Computed values

1. Si(110), with one H on each top Si atom, recoil ejection of H from the surface, kick 50° from the outward normal at a random open azimuth to the H atom, which has 1 H-Si bond to the surface and is outermost, 1.25 nm² cell at 0 K: r2SCAN+rVV10 on r2SCAN geometries (remark: the same calculation in r2SCAN missed its lab check on differences between elements' cohesive energies) E$_{removal}$ (neutral H to infinite separation, unrelaxed) 3.50 eV
2. gas-phase dissociative electron attachment e⁻ + SeMe(NEt2) → Se(NEt2) + CH3⁻: CCSD(T)//ωB97X-D3(BJ) (remark: not checked against measurements) thermodynamic threshold energy at 0 K 2.16 eV
3. dissociation of adsorbed N$_2$O into adsorbed NO and N on (CH$_3$)$_3$CN-precovered Mo(110) (2.9 (CH$_3$)$_3$CN per nm²), A = 1.75 nm²: harmonic transition-state theory on r2SCAN+rVV10//rev-vdW-DF2 (remark: the same calculation in rev-vdW-DF2 missed its lab check on clean surfaces' barriers; an adsorbed state may be short-lived; it may split as it lands) log10 of the forward rate constant in s⁻¹ at 200 °C 12.7, log10 of the forward rate constant in s⁻¹ at 300 °C 12.8, log10 of the forward rate constant in s⁻¹ at 400 °C 12.8
4. hexagonal La2O3 (space group P-3m1), Hf on La's site next to N on O's site, charge -2, on the O site with 4 La at 2.37 to 2.45 Å, atom: O with 1 Hf at 2.23 Å, 4 La at 2.75 to 2.80 Å and 2 O at 2.81 Å, 2.2 Å from the defect: HSE06 ΔSCF on r2SCAN geometries (remark: such values missed their lab check) oxygen 1s core-electron binding energy minus its value at the same site in the defect-free lattice 0.01 eV, O 1s binding energy minus its site-averaged value in the defect-free lattice -0.25 eV
5. α-cristobalite SiO$_2$(101) slab with 4.9 single Si–OH groups per square nanometer of surface, reaction O-Ti(C5H5)(NMe2)2* + NH3 → O-Ti(C5H5)(NH2)(NMe2)* + HNMe2 (co-reactant's ligand exchange; following O-H* + TiCp(NMe2)3 → O-Ti(C5H5)(NMe2)2* + HNMe2; the grafted Ti is bonded to one O of the surface), simulation cell of area 1.63 nm²: RPBE//r2SCAN+rVV10 (remark: r2SCAN+rVV10 missed its lab check on barriers; a higher saddle may lie on the way) energy barrier relative to the adsorbed reactants 1.41 eV, E(TS) − E(separated reactants) 1.07 eV, reverse-direction barrier height, max rise from a minimum to a saddle 0.57 eV, overall barrier for reaction and desorption, taken as the largest uphill energy difference from any earlier to any later state 1.41 eV
6. stibnite (S$_3$Sb$_2$), Ge$_{Sb}$, at the 4c position, 5 × S at ⟨d⟩ = 2.70 Å, under the growth limit most favourable to the dopant (Δμ_Ge = -0.14 eV, Δμ_Sb = 0 eV, zero = pure element): r2SCAN+rVV10 with HSE06 band edges (remark: not checked against measurements) defect formation energy ΔH$_D$,q (q = +1, E$_F$ = E$_V$) 0.04 eV, defect formation energy ΔH$_D$,q (q = 0, E$_F$ = E$_V$) 0.92 eV, defect formation energy ΔH$_D$,q (q = -1, E$_F$ = E$_V$) 1.39 eV, defect formation enthalpy with the Fermi energy at midgap 0.47 eV
7. AlAs (space group F$\bar{4}$3m), As knock-on, PKA coordinated by 4 Al, 144-atom supercell, 0 K, recoil direction [0.17 -1 0.01], 48° from the direction to a bonded neighbor, impact parameter 1.6 Å with the Al atom 4.4 Å ahead, single trajectory, PKA energy 17.2 eV: PBEsol on r2SCAN geometries (remark: not checked against measurements) max. PE over trajectory frames (perfect lattice taken as zero) 11.40 eV
8. m-O$_2$Zr, Rh$_{Zr}$, charge 0, spin 1/2, about C1 symmetry, nucleus: Zr with 7 O at 2.06 to 2.28 Å, 3.41 Å from the atom with the most spin: DD-PBE0 on HSE06 geometries (remark: not checked against measurements) quadrupole interaction constant eQV_zz/h for zirconium-91 -22.5 MHz
9. amorphous In-Ga-Zn-O (In:Ga:Zn = 2:1:2), Ga atom (bonded to 5 O; 2.74 Å from the defect) at two interstitial H from a split H2 (charge 0; as one H on metal and a hydroxyl; the metals nearest to either H are In at 1.9 Å, Zn at 2.4 Å, Zn at 2.4 Å, Zn at 2.5 Å and Zn at 2.5 Å): r²SCAN (remark: not checked against measurements; a learned potential made the glass; with the core hole its sign may differ) initial-state gallium 1s core-electron binding energy minus its mean value in the film without defects -0.04 eV, initial-state gallium 1s core-electron binding energy minus that of the same atom without the defect -0.02 eV
10. amorphous In-Ga-Zn-O (In:Ga:Zn = 10:1:1), O atom (bonded to 2 In and 1 Zn; 3.77 Å from the defect) at an O vacancy holding two H (charge +2; as one H on metal and a hydroxyl; the missing O was bonded to 2 In and 1 Ga; nearest metals Ga at 1.8 Å, In at 2.0 Å, In at 2.3 Å, In at 3.2 Å and In at 3.5 Å): LAK on r2SCAN geometries (remark: such values missed their lab check; a learned potential made the glass) NQCC C_Q for ¹⁷O 3.69 MHz
11. a Si dangling bond (backed by two O and one Si) near the interface of SiO2 on Si0.75Ge0.25(110) strained to Si, 1.4 Å into the amorphous SiO2 from interface 1, total charge 0, reaction: Si-F + H2O → Si-OH + HF: r2SCAN+rVV10 (remark: one path at one site in one model; an end point may not be fully relaxed; more than one step, with one saddle converged; the reactants have a lower arrangement; not checked against measurements) E$_{TS}$ − E$_{IS}$ 0.55 eV
12. amorphous Ga-Zn oxide (Ga:Zn = 1:2), O atom (bonded to 3 Ga; 2.34 Å from the defect) at an O vacancy holding two H (charge +2; as one H on metal and a hydroxyl; the missing O was bonded to 2 Ga and 1 Zn; nearest metals Ga at 1.9 Å, Ga at 1.9 Å, Ga at 2.9 Å, Zn at 3.0 Å and Zn at 3.3 Å): r²SCAN (remark: such values missed their lab check; a learned potential made the glass) NQCC C_Q for ¹⁷O 6.31 MHz, quadrupolar asymmetry parameter η$_Q$ 0.64
13. beta-Ga$_2$O$_3$ (space group C2/m), Li$_{Ga}$-Sn$_{Ga}$ pair, charge 0, spin 1/2, on the Ga site with 6 O at a mean 2.00 Å and the Ga site with 6 O at a mean 2.00 Å, about C1 symmetry, nucleus: Sn with 6 O at 1.96 to 2.14 Å, part of the defect, 4.79 Å from the atom with the most spin: r2SCAN on HSE06 geometries local spin population from Voronoi analysis 0.000 electrons
14. the gas-phase dissociation SbCl2(NEtMe) → SbCl(NEtMe) + Cl: CCSD(T)//ωB97X-D3(BJ) (remark: not checked against measurements) bond dissociation energy at 0 K 3.51 eV
15. initially clean W(110) with 1.2 H atoms added per nm², recoil ejection of WH from the surface, single trajectory, E$_{recoil}$ = 10.74 eV, whole-group kick of WH (shared ligands counted) outward along the normal, 10 W-W + 2 H-W anchoring bonds, W depth 1.10 Å below the highest atom, 0.85 nm² cell at 0 K, departing fragment = kicked atoms + attached ligands − anything broken off: r2SCAN molecular dynamics sphere-integrated spin magnetization of the escaping fragment at 16.19 fs 0.00 Bohr magnetons, sphere-integrated spin magnetization of the escaping fragment at 33.79 fs 1.54 Bohr magnetons, sphere-integrated spin magnetization of the escaping fragment at 51.39 fs 2.26 Bohr magnetons, sphere-integrated spin magnetization of the escaping fragment at 73.39 fs 3.38 Bohr magnetons, sphere-integrated spin magnetization of the escaping fragment at 99.39 fs 3.91 Bohr magnetons, sphere-integrated spin magnetization of the escaping fragment at 131.92 fs 4.19 Bohr magnetons
16. polar orthorhombic Pca21 phase of ZrO$_2$ codoped with nitrogen on 1.56% and fluorine on 1.56% of the anion sites, stress-free Zr$_{32}$O$_{62}$NF supercell, uniform polarization switching through the Pbcm phase, oxygen passing through the cation planes: DFT-LDA (remark: the same calculation in r2SCAN+rVV10 missed its lab check; real films switch at far lower fields) intrinsic coercive field from the maximum slope of the switching path, forward 15.6 MV/cm, E$_c$,int from the path's maximum slope, backward direction 15.5 MV/cm
17. SiH$_3$N(CH$_3$)$_2$* → SiH$_2$N(CH$_3$)$_2$* + H* step on Co/Si-terminated CoSi(100) carrying 3.2 preadsorbed N,N'-dimethylacetamidinate (Me-amd) ligands per nm², 1.56 nm² cell, Me-amd: N,N'-dimethylacetamidinate: harmonic transition-state theory on rev-vdW-DF2 (remark: this method missed its lab check on clean surfaces' barriers; the layer has a lower arrangement that the search missed; any barrier to entering the layer is left out; may be too fast, as any rise to the separated fragments isn't counted) log10 of the reactive sticking coefficient at 300 °C, neglecting site blocking by the layer -2.5
18. solution-phase equilibrium C$_6$H$_8$N$_3$O$_2$⁻ + [Zn(H$_2$O)$_6$]²⁺ ⇌ [Zn(C$_6$H$_8$N$_3$O$_2$)(H$_2$O)$_3$]⁺ + 3 H$_2$O (solvent: water), ligand, in any protonation state: L-histidinate: r2SCAN-D4/SMD//B3LYP-D4 with no outer waters (remark: the same calculation in ωB97M-V/SMD missed its lab check; the method's mean absolute error on like measurements is 10.1 log units) log10 of the complex formation constant at 25 °C 17.6
19. reaction Ni(acac)2* → Ni(acac)* + acac* on Al-terminated NiAl(100), acac: acetylacetonate: optB88-vdW//rev-vdW-DF2 (remark: this method puts whole depositions too far uphill) reaction energy for separately adsorbed reactants and products -0.92 eV
20. hydrogen-terminated Si(001)-2×1 surface with an in-plane strain of −3.0%, neutral N atom on Si's site, simulation cell of area 2.22 nm²: r2SCAN+rVV10 (remark: includes a rearrangement of the surface; the dopant has lost some of that site's bonds) change in the cell's outward dipole (with N in the second atomic layer, from the slab with N in the ninth atomic layer) 0.04 e Å
21. amorphous oxide of In and Ga in the atomic ratio 1:2, O atom (neighbours Ga at 1.84 Å (which has 4 O), Ga at 1.89 Å (5 O), Ga at 1.95 Å (4 O); 3.61 Å from the defect) at an O vacancy with one H 3.6 Å away (charge -1; as H on metal; the missing O was bonded to 1 In and 2 Ga; the metals nearest to the vacant site are In at 1.5 Å, Ga at 1.7 Å, In at 2.5 Å, Ga at 3.0 Å and Ga at 3.3 Å): LAK on r2SCAN geometries (remark: such values missed their lab check; a learned potential made the glass; metals trap two of the electrons, and in HSE06 such forms are almost never as stable as charge +1) NQCC C_Q for ¹⁷O 4.49 MHz, quadrupolar asymmetry parameter η$_Q$ 0.86
22. amorphous oxide of In and Ga in the atomic ratio 2:1, Ga atom (bonded to 5 O at 1.87 to 2.02 Å), pristine structure from quench run 8: LAK on r2SCAN geometries (remark: such values missed their lab check; a learned potential made the glass) ⁷¹Ga C_Q -10.8 MHz
23. the reaction Ru(hfac)2(CO)2* → Ru(hfac)(CO)2* + hfac* on Ru(0001) precovered with 3.8 CO per nm², 1.59 nm² cell, hfac: hexafluoroacetylacetonate: rev-vdW-DF2 (remark: this method missed its lab check on clean surfaces' barriers; a lower path may have been missed; DFT didn't follow the whole path; an earlier saddle may be higher) E$_a$ from the adsorbed reactant 0.63 eV, E$_{TS}$ − E(gas-phase reactant) -2.32 eV
24. amorphous oxide of In and Zn in the atomic ratio 1:5, Zn atom (bonded to 4 O; 2.31 Å from the defect) at an O vacancy holding one H (charge +1; as H on metal; the missing O was bonded to 4 Zn; nearest metals Zn at 1.9 Å, Zn at 2.0 Å, Zn at 2.2 Å, Zn at 2.3 Å and Zn at 2.7 Å): r²SCAN (remark: such values missed their lab check; a learned potential made the glass; the sign means little, as η is near 1) ⁶⁷Zn quadrupole coupling C_Q (eQV_zz/h) -27.1 MHz, quadrupolar asymmetry parameter η$_Q$ 0.93